DFT results

Crystal, Case, Theory, Remark, ΔE_rxn (electronic) [eV], ΔG at 200 °C with each gas at 1 bar [eV], ΔG at 300 °C with each gas at 1 bar [eV], ΔG at 400 °C with each gas at 1 bar [eV]
reaction IrCp(CO)2(g) + 1/2 HCHO(g) → Ir(s) + CpH(g) + 5/2 CO(g), -, r2SCAN+rVV10//rev-vdW-DF2, "this method missed its lab check, putting depositions too far uphill", 1.51, 0.00, -0.28, -0.57
reaction Mo(N(CH3)2)4(g) + Si2H6(g) → MoSi2(s) + 4 HN(CH3)2(g) + H2(g), -, optB88-vdW//rev-vdW-DF2, "this method missed its lab check, putting depositions too far uphill", -2.82, -4.38, -4.76, -5.13
the reaction Co(EtCp)2(g) + 3 AlH(CH3)2(g) → CoAl(s) + 2 Al(CH3)3(g) + 7/2 CH2CHCCH(g) + 7/2 H2(g), -, rev-vdW-DF2, "this method missed its lab check, putting depositions too far uphill", 7.05, 2.70, 1.92, 1.14
the reaction Pt(CH3)2(CO)2(g) + 1/3 Si3H8(g) → PtSi(s) + 2 CO(g) + 4/3 H2(g) + 2 CH3(g), -, rev-vdW-DF2, "this method missed its lab check, putting depositions too far uphill", 2.58, -0.22, -0.73, -1.23
reaction Ru(Me-amd)2(CO)2(g) + 4 NH3(g) → Ru(s) + 8 HCN(g) + 2 CO(g) + 11 H2(g), "Me-amd: N,N'-dimethylacetamidinate", optB88-vdW//rev-vdW-DF2, "this method missed its lab check, putting depositions too far uphill", 17.36, 4.06, 1.89, -0.30
reaction 13/3 AlH3(N(CH3)3)(g) + TiBr4(g) → Al3Ti(s) + 4/3 AlBr3(g) + 13/3 N(CH3)3(g) + 13/2 H2(g), -, rev-vdW-DF2, "this method missed its lab check, putting depositions too far uphill", -0.63, -4.74, -5.53, -6.34
reaction Ru(acac)2(CO)2(g) + Al(CH3)3(g) → RuAl(s) + 1/2 CH3CHCHC(CH3)O(g) + 3 CH3CCH(g) + 3/2 HCHO(g) + 2 CO(g) + 2 H2O(g), acac: acetylacetonate, rev-vdW-DF2, "this method missed its lab check, putting depositions too far uphill", 8.53, 2.92, 1.86, 0.81
the reaction 3 Ir(EtCp)(cod)(g) + 5 SiH4(g) → Ir3Si5(s) + 3 cyclo[C(CHCH3)CHCHCHCH](g) + 6 C2H4(g) + 3 C2H2(g) + 5/2 H2(g) + 6 CH4(g), "cod: 1,5-cyclooctadiene", RPBE//rev-vdW-DF2, "this method missed its lab check, putting depositions too far uphill", -2.61, -12.81, -14.89, -16.96